Computed values

r2SCAN+rVV10 predicts that Fd-3m TiW(100) [bcc (100)] on Cmc21 Mg2PN3(100) (remark: this method failed a lab check: work of separation) has an ideal work of separation of 2.24 J/m².
r2SCAN+rVV10 gives TiO2(100) [P4_2/mnm] covered by NiSi2(110) (remark: this method failed a lab check: work of separation) an ideal work of separation of 0.83 J/m².
r2SCAN+rVV10 gives PdCoO2(0001) covered by Cu3Sn(100) an ideal work of separation of 4.40 J/m², a shortest interatomic distance across the interface of 2.58 Å and a V_CPD of 0.20 eV.
r2SCAN+rVV10 gives LaRh(010) covered by NbSb2(20-1) an ideal work of separation of 1.63 J/m², a shortest interatomic distance across the interface of 2.60 Å and a V_CPD of 2.11 eV.
r2SCAN+rVV10 gives Ba2TiSi2O8(110) covered by TaP(101) (remark: this method failed a lab check: work of separation) an ideal work of separation of 1.46 J/m².
r2SCAN+rVV10 gives P4/nmm BaHCl(001) on Fm-3m BaO(100) an ideal work of separation of 0.26 J/m², a shortest interatomic distance across the interface of 3.27 Å and an interface dipole of 0.38 eV.
r2SCAN+rVV10 gives P21/c As2Se3(010) on Fm-3m Ar(110) an ideal work of separation of 0.13 J/m², a shortest interatomic distance across the interface of 3.54 Å and an interface dipole of 0.09 eV.
r2SCAN+rVV10 predicts that Bi(0001) on BaO-ended BaSnO3(001) (cubic perovskite structure) (remark: this method failed a lab check: a work of adhesion's change between two substrates) has an ideal work of separation of 0.40 J/m² and an adhesion energy Wad (capped at twice the metal's surface energy) of 0.40 J/m².